Q: What does transition-state theory on HSE06-D3(BJ)//r2SCAN+rVV10 give for the reaction C5H9O2* + H* → tBuCOOH at a full inhibitor layer of pivalic acid (bound by tBuCOOH + OH* → C5H9O2* + H2O; 2.8 per nm²) on amorphous SiO2 with 4.1 OH/nm² (1.45 nm² surface unit cell) (remark: r2SCAN+rVV10 missed its lab check on layers' densities and losses; an approximate top, which may be no true saddle; an unconfirmed saddle; one patch of a glass that a learned potential made; the loss may only thin the layer; the saddle covers only part of the step; the slab has a lower form; with estimated vibrations)?
A: The log10 of the site-normalised net rate (s⁻¹) at 150 °C, parallel reactions not considered is -4.3, the log10 of the site-normalised net rate (s⁻¹) at 250 °C, parallel reactions not considered is 0.0, the log10 of the site-normalised net rate (s⁻¹) at 350 °C, parallel reactions not considered is 2.8 and the log10 of the site-normalised net rate (s⁻¹) at 450 °C, parallel reactions not considered is 4.6.

Task: estimate the transition-state theory on optB88-vdW//r2SCAN+rVV10 result for the reaction RuO4 → RuO4* (between the inhibitors) at a full inhibitor layer of butanoic acid (bound by nPrCOOH → C4H7O2* + ½ H2; 6.1 per nm²) on bare Cu(111) (1.48 nm² cell, gas at 10 Pa) (remark: not checked against measurements; from a constrained structure, not a true saddle; the adsorbed precursor is ionized, so this holds only at about one per cell; the inhibitors move aside, over an unknown barrier; the top may be a constrained point on the way into the layer; with estimated vibrations).
Answer: log10 of the site-normalised net rate (s⁻¹) at 150 °C, parallel reactions not considered -13.6, log10 of the site-normalised net rate (s⁻¹) at 250 °C, parallel reactions not considered -10.9 and log10 of the site-normalised net rate (s⁻¹) at 350 °C, parallel reactions not considered -9.0

Q: What does transition-state theory on HSE06-D3(BJ)//r2SCAN+rVV10 give for the reaction RuCpEt(CO)2 → Ru(C5H5)(CO)2* + Et* (RuCpEt(CO)2 = dicarbonyl(cyclopentadienyl)(ethyl)ruthenium) on amorphous HfO2 with 6.7 OH/nm² (at a gas pressure of 10 Pa, in a 1.19 nm² simulation cell) (remark: r2SCAN+rVV10 missed its lab check on sticking probabilities; a lower path may exist; a structure isn't fully relaxed; one patch of a glass that a learned potential made; the product can fall back, so it assumes a further step that takes 1 s; the saddle may be that of another motion; with estimated vibrations)?
A: The log10 of the site-normalised net rate (s⁻¹) at 150 °C, parallel reactions not considered is -19.7, the log10 of the site-normalised net rate (s⁻¹) at 250 °C, parallel reactions not considered is -16.3, the log10 of the site-normalised net rate (s⁻¹) at 350 °C, parallel reactions not considered is -15.8 and the log10 of the site-normalised net rate (s⁻¹) at 450 °C, parallel reactions not considered is -15.6.

Task: estimate the transition-state theory on rev-vdW-DF2//r2SCAN+rVV10 result for the reaction Hf(NEtMe)4 → C12H31HfN4* + H* (by C-H scission; Hf(NEtMe)4 = tetrakis(ethylmethylamido)hafnium) at a full inhibitor layer of ethanol (bound by EtOH → C2H5O* + ½ H2; 5.7 per nm²) on bare Ru(0001) (1.57 nm² cell, gas at 10 Pa) (remark: not checked against measurements; a product has no bond to the surface, and might desorb; an unconfirmed saddle; assumes that the H is carried off; the inhibitors move aside, over an unknown barrier; with estimated vibrations).
Answer: log10 of the site-normalised net rate (s⁻¹) at 150 °C, parallel reactions not considered -20.7, log10 of the site-normalised net rate (s⁻¹) at 250 °C, parallel reactions not considered -18.1 and log10 of the site-normalised net rate (s⁻¹) at 350 °C, parallel reactions not considered -16.3

Task: estimate the transition-state theory on HSE06-D3(BJ)//r2SCAN+rVV10 result for the reaction Mo(CO)6 → MoC6O6(NH2)* (in which the surface's Si-N bond parts, with what it took from the surface in brackets) at a full inhibitor layer of butanoic acid (bound by nPrCOOH + NH2* → C4H7O2* + NH3; 4.3 per nm²) on amorphous Si3N4 with 4.3 NH2 and 4.3 NH per nm² (1.16 nm² cell, gas at 10 Pa) (remark: not checked against measurements; an unconfirmed saddle; its edge-sharing tetrahedra may be unusually reactive; one patch of a glass that a learned potential made; the product can fall back, so it assumes a further step that takes 1 s; the slab has a lower form; with estimated vibrations).
Answer: log10 of the site-normalised net rate (s⁻¹) at 150 °C, parallel reactions not considered -23.7, log10 of the site-normalised net rate (s⁻¹) at 250 °C, parallel reactions not considered -19.9 and log10 of the site-normalised net rate (s⁻¹) at 350 °C, parallel reactions not considered -18.8

Task: estimate the transition-state theory on ωB97M-V//r2SCAN+rVV10 result for the reaction Hf(NEtMe)4 → Hf(NEtMe)3* + NEtMe* (Hf(NEtMe)4 = tetrakis(ethylmethylamido)hafnium) on clean, unfunctionalized surface of amorphous Al2O3 (at a gas pressure of 10 Pa, in a 1.11 nm² simulation cell) (remark: r2SCAN+rVV10 missed its lab check on sticking probabilities; an unconfirmed saddle; crowded by its periodic images; includes a rearrangement of the surface; one patch of a glass that a learned potential made; the product can fall back, so it assumes a further step that takes 1 s; with estimated vibrations).
Answer: log10 of the site-normalised net rate (s⁻¹) at 150 °C, parallel reactions not considered -13.6, log10 of the site-normalised net rate (s⁻¹) at 250 °C, parallel reactions not considered -10.7, log10 of the site-normalised net rate (s⁻¹) at 350 °C, parallel reactions not considered -8.8 and log10 of the site-normalised net rate (s⁻¹) at 450 °C, parallel reactions not considered -7.4

Task: estimate the transition-state theory on rev-vdW-DF2//r2SCAN+rVV10 result for the reaction [C4H9O3P]H* + HfCp2Me2 → [C4H9O3P]Hf(C5H5)2Me* + CH4 (HfCp2Me2 = bis(cyclopentadienyl)dimethylhafnium) at a full inhibitor layer of butylphosphonic acid (bound by BuPO3H2 → PC4H10O3* + ½ H2; 5.4 per nm²), less one molecule per cell, on bare W(110) (1.48 nm² cell, gas at 10 Pa) (remark: not checked against measurements; its electronic state is in doubt; the reference layer relaxed to a lower form; with estimated vibrations).
Answer: log10 of the site-normalised net rate (s⁻¹) at 150 °C, parallel reactions not considered -22.1, log10 of the site-normalised net rate (s⁻¹) at 250 °C, parallel reactions not considered -18.6 and log10 of the site-normalised net rate (s⁻¹) at 350 °C, parallel reactions not considered -16.3

Task: estimate the transition-state theory on optB88-vdW//r2SCAN+rVV10 result for the reaction MoCl5 → MoCl4* + Cl* at a full inhibitor layer of butanethiol (bound by BuSH → C4H9S* + ½ H2; 5.6 per nm²) on clean TiN(100) surface (at a gas pressure of 10 Pa, in a 1.78 nm² simulation cell) (remark: not checked against measurements; from a constrained structure, not a true saddle; other bonds change too; the adsorbed precursor is ionized, so this holds only at about one per cell; the inhibitors move aside, over an unknown barrier; the product can fall back, so it assumes a further step that takes 1 s; the reference layer relaxed to a lower form; the top may be a constrained point on the way into the layer; with estimated vibrations).
Answer: log10 of the site-normalised net rate (s⁻¹) at 250 °C, parallel reactions not considered -19.9, log10 of the site-normalised net rate (s⁻¹) at 400 °C, parallel reactions not considered -16.2 and log10 of the site-normalised net rate (s⁻¹) at 550 °C, parallel reactions not considered -15.8